First-principles data

gaseous Rh(EtCp)(CO), name: carbonyl(ethylcyclopentadienyl)rhodium by ωB97M-V//ωB97X-D3(BJ) (remark: a ground state's spin is unsure) => Rh 4d contribution to the hole orbital after ionisation without geometry relaxation 50 %, C 2p contribution to the hole orbital after ionisation without geometry relaxation 43 %, O 2p contribution to the hole orbital after ionisation without geometry relaxation 4 %, r_rms (ionized orbital, vertical ionization) 1.8 Å
gaseous Rh(OMe), name: methoxorhodium by ωB97M-V//ωB97X-D3(BJ) => Rh 4d contribution to the hole orbital after ionisation without geometry relaxation 99 %, r_rms (ionized orbital, vertical ionization) 1.0 Å
gaseous RhMeCl2, name: dichloro(methyl)rhodium by ωB97M-V//ωB97X-D3(BJ) (remark: a ground state's spin is unsure) => Rh 4d contribution to the hole orbital after ionisation without geometry relaxation 69 %, Cl 3p contribution to the hole orbital after ionisation without geometry relaxation 18 %, Rh 5s contribution to the hole orbital after ionisation without geometry relaxation 8 %, C 2p contribution to the hole orbital after ionisation without geometry relaxation 4 %, r_rms (ionized orbital, vertical ionization) 1.4 Å
gaseous RhOCl, name: chlorooxorhodium by ωB97M-V//ωB97X-D3(BJ) (remark: spin-contaminated) => Rh 4d contribution to the hole orbital after ionisation without geometry relaxation 47 %, Rh 5s contribution to the hole orbital after ionisation without geometry relaxation 19 %, O 2p contribution to the hole orbital after ionisation without geometry relaxation 16 %, Cl 3p contribution to the hole orbital after ionisation without geometry relaxation 15 %, r_rms (ionized orbital, vertical ionization) 1.5 Å
gaseous Rh(PF3)3, name: tris(trifluorophosphine)rhodium by ωB97M-V//ωB97X-D3(BJ) => Rh 4d contribution to the hole orbital after ionisation without geometry relaxation 43 %, P 3p contribution to the hole orbital after ionisation without geometry relaxation 19 %, P 3s contribution to the hole orbital after ionisation without geometry relaxation 19 %, F 2p contribution to the hole orbital after ionisation without geometry relaxation 9 %, fraction of the orbital vacated by vertical ionization not spanned by the occupied free-atom shells 7 %, r_rms (ionized orbital, vertical ionization) 1.8 Å
gaseous RhO3, name: rhodium trioxide by ωB97M-V//ωB97X-D3(BJ) (remark: spin-contaminated) => Rh 4d contribution to the hole orbital after ionisation without geometry relaxation 55 %, O 2p contribution to the hole orbital after ionisation without geometry relaxation 32 %, Rh 5s contribution to the hole orbital after ionisation without geometry relaxation 11 %, r_rms (ionized orbital, vertical ionization) 1.3 Å
gaseous Rh(PF3)4, name: tetrakis(trifluorophosphine)rhodium by ωB97M-V//ωB97X-D3(BJ) => Rh 4d contribution to the hole orbital after ionisation without geometry relaxation 29 %, P 3p contribution to the hole orbital after ionisation without geometry relaxation 28 %, P 3s contribution to the hole orbital after ionisation without geometry relaxation 19 %, F 2p contribution to the hole orbital after ionisation without geometry relaxation 12 %, fraction of the orbital vacated by vertical ionization not spanned by the occupied free-atom shells 10 %, r_rms (ionized orbital, vertical ionization) 2.0 Å
gaseous RhMe(CO), name: carbonyl(methyl)rhodium by ωB97M-V//ωB97X-D3(BJ) => Rh 4d contribution to the hole orbital after ionisation without geometry relaxation 78 %, Rh 5s contribution to the hole orbital after ionisation without geometry relaxation 13 %, C 2p contribution to the hole orbital after ionisation without geometry relaxation 5 %, r_rms (ionized orbital, vertical ionization) 1.2 Å
gaseous Rh(acac), name: (acetylacetonato)rhodium by ωB97M-V//ωB97X-D3(BJ) (remark: a ground state's spin is unsure; spin-contaminated) => Rh 4d contribution to the hole orbital after ionisation without geometry relaxation 85 %, Rh 5s contribution to the hole orbital after ionisation without geometry relaxation 6 %, O 2p contribution to the hole orbital after ionisation without geometry relaxation 6 %, r_rms (ionized orbital, vertical ionization) 1.2 Å
gaseous Rh(CO)(NH3), name: ammine(carbonyl)rhodium by ωB97M-V//ωB97X-D3(BJ) => Rh 4d contribution to the hole orbital after ionisation without geometry relaxation 54 %, Rh 5s contribution to the hole orbital after ionisation without geometry relaxation 39 %, r_rms (ionized orbital, vertical ionization) 1.5 Å
gaseous Rh(CO)3(NO), name: tricarbonyl(nitrosyl)rhodium by ωB97M-V//ωB97X-D3(BJ) => Rh 4d contribution to the hole orbital after ionisation without geometry relaxation 44 %, O 2p contribution to the hole orbital after ionisation without geometry relaxation 20 %, N 2p contribution to the hole orbital after ionisation without geometry relaxation 12 %, C 2s contribution to the hole orbital after ionisation without geometry relaxation 11 %, C 2p contribution to the hole orbital after ionisation without geometry relaxation 10 %, fraction of the orbital vacated by vertical ionization not spanned by the occupied free-atom shells 4 %
gaseous Rh(O2CH)2, name: bis(formato)rhodium by ωB97M-V//ωB97X-D3(BJ) => Rh 4d contribution to the hole orbital after ionisation without geometry relaxation 84 %, O 2p contribution to the hole orbital after ionisation without geometry relaxation 15 %, r_rms (ionized orbital, vertical ionization) 1.2 Å
gaseous RhH(PF3)2, name: hydridobis(trifluorophosphine)rhodium by ωB97M-V//ωB97X-D3(BJ) => Rh 4d contribution to the hole orbital after ionisation without geometry relaxation 79 %, Rh 5s contribution to the hole orbital after ionisation without geometry relaxation 9 %, P 3p contribution to the hole orbital after ionisation without geometry relaxation 5 %, r_rms (ionized orbital, vertical ionization) 1.3 Å
gaseous Rh(Me-amd)(C2H4), name: (N,N'-dimethylacetamidinato)(ethylene)rhodium by ωB97M-V//ωB97X-D3(BJ) => Rh 4d contribution to the hole orbital after ionisation without geometry relaxation 77 %, N 2p contribution to the hole orbital after ionisation without geometry relaxation 15 %, r_rms (ionized orbital, vertical ionization) 1.4 Å
gaseous Rh(MeCp)(C2H4), name: (ethylene)(methylcyclopentadienyl)rhodium by ωB97M-V//ωB97X-D3(BJ) => Rh 4d contribution to the hole orbital after ionisation without geometry relaxation 50 %, C 2p contribution to the hole orbital after ionisation without geometry relaxation 46 %, r_rms (ionized orbital, vertical ionization) 1.8 Å
gaseous RhCp(N2), name: (cyclopentadienyl)(dinitrogen)rhodium by ωB97M-V//ωB97X-D3(BJ) (remark: a ground state's spin is unsure) => Rh 4d contribution to the hole orbital after ionisation without geometry relaxation 42 %, C 2p contribution to the hole orbital after ionisation without geometry relaxation 38 %, Rh 5s contribution to the hole orbital after ionisation without geometry relaxation 13 %, r_rms (ionized orbital, vertical ionization) 1.9 Å
gaseous RhMeCl, name: chloro(methyl)rhodium by ωB97M-V//ωB97X-D3(BJ) => Rh 4d contribution to the hole orbital after ionisation without geometry relaxation 74 %, Cl 3p contribution to the hole orbital after ionisation without geometry relaxation 24 %, r_rms (ionized orbital, vertical ionization) 1.4 Å
gaseous RhOF2, name: difluorooxorhodium by ωB97M-V//ωB97X-D3(BJ) => Rh 4d contribution to the hole orbital after ionisation without geometry relaxation 72 %, F 2p contribution to the hole orbital after ionisation without geometry relaxation 16 %, Rh 5s contribution to the hole orbital after ionisation without geometry relaxation 8 %, r_rms (ionized orbital, vertical ionization) 1.2 Å